Calculated properties

formula	symmetry	system	method	remark	result
β-Si3N4(0001) (NH2: 6.0 nm⁻², NH: 6.0 nm⁻²)	-	band of the bend of CH bonded to two C (the 7th highest in wavenumber of 9 such; one mode per cell) at the reacting site after the step N-H* + SiPh(OMe)3 → N-SiPh(OMe)2* + MeOH, 1.5 nm² cell	rev-vdW-DF2	not checked against measurements; the product may have lower forms	infrared intensity per cell for polarization perpendicular to the surface 0.4 km/mol
amorphous In-Zn mixed oxide with a molar In-to-Zn ratio of 1:2	-	O atom (bonded to 1 In and 3 Zn at 1.97 to 2.21 Å), defect-free, quenched sample 7	HSE06 on r2SCAN geometries	such values missed their lab check; a learned potential made the glass	¹⁷O quadrupole coupling constant (C_Q) 1.91 MHz
amorphous ZrO2 on amorphous Al2O3	-	O atom (bonded to 4 Zr at 2.08 to 2.36 Å; 2.3 Å from the defect's centre; 5.9 Å into the amorphous ZrO2 from the interface) at an O vacancy (charge 0; 5.6 Å into the amorphous ZrO2 from the interface) in a stack	HSE06	one small model of the interface	ground-state intrinsic atomic orbital (IAO) charge on the oxygen atom -0.76 e
tantalum (Ta)	P42/mnm, #136	diffusion of interstitial Cr	RPBE on r2SCAN geometries	the same calculation in r2SCAN missed its lab check	highest saddle-point energy relative to the substitutional solute 3.52 eV
low-density amorphous InGaZnO4 (4.75 g/cm³)	-	O atom (neighbours Zn at 1.89 Å (which has 3 O), Zn at 1.96 Å (4 O), Zn at 2.00 Å (4 O), Zn at 2.04 Å (4 O); 2.74 Å from the defect) at an O vacancy (charge +2; the missing O was bonded to 1 In and 3 Zn; nearest metals Zn at 2.0 Å, Zn at 2.5 Å, In at 2.5 Å, Zn at 2.9 Å and Zn at 3.2 Å), 1 eV broadening, energy scale calibrated to ZnO's measured peak	r2SCAN with half a core hole	such values missed their lab check; a learned potential made the glass	oxygen K-edge XAS onset (0.25 Mb cross-section threshold) 532.01 eV; centroid energy of the O K-edge absorption spectrum between 528 and 548 eV 539.03 eV; O K-edge XAS peak position (1st of 3 peaks) 534.1 eV; O K-edge photoabsorption peak location (no. 2 of 3) 537.4 eV; O K-edge photoabsorption peak location (no. 3 of 3) 546.6 eV
amorphous 2:3:1 indium-gallium-zinc oxide	-	O atom (bonded to 3 Ga; to 1 In and 3 Ga without the defect; 2.92 Å from the defect) at an O vacancy (charge +2; the missing O was bonded to 2 In and 1 Ga; nearest metals In at 2.1 Å, In at 2.4 Å, Ga at 2.8 Å, Ga at 3.1 Å and Zn at 3.3 Å)	LAK on r2SCAN geometries	such values missed their lab check; a learned potential made the glass; includes a lasting rearrangement of the glass	¹⁷O quadrupole coupling constant (C_Q) 4.11 MHz
vitreous MgSiO3	-	reaction Mg-O + H2 → Mg-H + H-O of one molecule with one Mg-O bond, at one 2.03 Å bond picked as typical, with the attacked Mg bonded to 5 O, and the leaving O to 1 Si and 2 Mg at angles of 121° and 124° to the bond, at the transition state	r2SCAN+rVV10	a learned potential made the glass; other bonds change too	partial-Hessian imaginary frequency (remaining host atoms fixed) 445 cm⁻¹; separation between the Mg under attack and the departing O 2.97 Å; distance of the molecule's attacking hydrogen atom from the attacked magnesium atom 1.88 Å; distance between the molecule's attacking and transferred hydrogen atoms 1.65 Å; O(leaving)–H(transferred) distance 0.99 Å
the reaction SiH2Cl2* → SiHCl2* + H* on Si-terminated CoSi2(111) precovered with 3.4 acac per nm²	-	1.49 nm² cell, acac: acetylacetonate	harmonic transition-state theory on rev-vdW-DF2	this method missed its lab check on clean surfaces' barriers; the layer has a lower arrangement that the search missed; the surface itself rearranges; counts from the reactant's rearranged layer; the top may be too high, as its layer is in a higher form than the reactant's	log10 of the unblocked reaction probability per gas-surface encounter at 300 °C (no blocking by the layer) -9.9
diffusion of the Si vacancy along the coincidence interface of Si-terminated CoSi2(111) with Ru(0001)	-	matched at 7:13 surface cells, rotated by 5.2°, Ru strained by 2% and 2%	RPBE	the same calculation in r2SCAN missed its lab check; an idealized interface	migration barrier in the easiest direction minus the bulk's, plus the segregation energy -0.81 eV
Zn on Hf's site near the interface of amorphous HfO2 on amorphous InGa3Zn2O8	-	1.0 Å into the amorphous HfO2 from interface 1, at a site bonded to 5 O	TASK	one site in one model; a metastable level in HSE06; the glass itself may hold the carrier; not converged with the cell's size; the same calculation in HSE06 missed its lab check	E(-1/-2) − EV, with EV of amorphous InGa3Zn2O8 0.54 eV
cobalt (Co)	Fm-3m, #225	step edge parallel to [010] between (100) terraces, unreconstructed, one layer high, from the vicinal (501) surface with terraces 8.7 Å wide	PBEsol	-	E_step(unrelaxed) − E_step(relaxed) per step period 59 meV; number of extra broken bonds per step period relative to the terraces (2.94 Å cutoff) 2; repeat distance along the step 3.46 Å; step height 1.73 Å
Si0.5Ge0.5(100)-2×1 with one Cl saturating the dangling bond of each dimer atom	-	etch step (*Ge)2SiCl2 + Cl2(g) → (*Ge)SiCl3 + *GeCl (Cl2 breaking the Si-Ge back bond; once the site has reacted with 1 Cl2), at the Si that starts bonded to Cl at 2.03, Cl at 2.09, Ge at 2.37 and Ge at 2.43 Å, whose 2.43 Å bond breaks, 1.22 nm² cell	HSE06-D3(BJ)//r2SCAN+rVV10	includes the strain of a crowded layer; its k-points omit Γ, so the gap may be too wide; one random arrangement of the alloy	calculated energy gap Eg of the thin slab with its surface states prior to the reaction 1.89 eV; energy of the highest occupied state of the initial slab, referenced to vacuum -6.58 eV; E_LUMO (slab, before reaction, vs. vacuum) -4.69 eV; calculated HOMO–LUMO gap of the thin slab at the transition state, including surface states 1.66 eV; calculated electronic band gap of the product-adsorbed thin slab, with surface states included 1.98 eV
interstitial molecular O2 in amorphous indium gallium oxide (In:Ga = 1:1)	-	mean over sites beside voids	DD-PBE0 + transition-state theory with r2SCAN prefactors	a learned potential made the glass; not checked against measurements; only 4 of 8 sites gave a value; it may sooner change its charge at most sites; a lower hop is often missed; one hop doesn't show how mobile it is	log10 k for the minimum-barrier hop of O2 to a new site (k in s⁻¹), q = 0, at 100 °C -23.3; log10 k for the minimum-barrier hop of O2 to a new site (k in s⁻¹), q = 0, at 250 °C -13.1; log10 k for the minimum-barrier hop of O2 to a new site (k in s⁻¹), q = 0, at 400 °C -7.5
amorphous Ga-Zn mixed oxide with a molar Ga-to-Zn ratio of 5:1	-	O atom (of a hydroxyl; neighbours Ga at 1.96 Å (which has 5 O), Ga at 1.97 Å (5 O); H at 1.005 Å; 1.01 Å from the defect) at interstitial H (charge +1; as a hydroxyl; nearest metals Ga at 2.3 Å, Ga at 2.4 Å, Ga at 2.5 Å, Ga at 2.6 Å and Ga at 3.4 Å)	LAK ΔSCF on r2SCAN geometries	a learned potential made the glass; includes a lasting rearrangement of the glass; without the cell's charged background, about 0.2 eV higher per unit of positive charge	O 1s chemical shift in binding energy, referenced to the average of all O sites in the defect-free film 1.06 eV
tungsten carbide (WC)	P-6m2, #187	vacancy-assisted Zn migration, on W's site, paired with a vacancy of W, rich limits set by the pure elements or spontaneous vacancies, ignoring other compounds	RPBE on r2SCAN geometries	the same calculation in r2SCAN missed its lab check; diffusion in real samples may be far faster	activation energy of diffusion with equilibrium vacancies, W-rich 8.56 eV; activation energy of diffusion with equilibrium vacancies, C-rich 8.15 eV
Ni at the Σ19 (331)[1-10] symmetric tilt grain boundary in fcc Cu	-	substituting on the most compressed Cu site, one solute atom per 1.11 nm²	r²SCAN	this method missed its lab check	energy of the segregated solute minus that of the solute on a substitutional site in bulk Cu -0.04 eV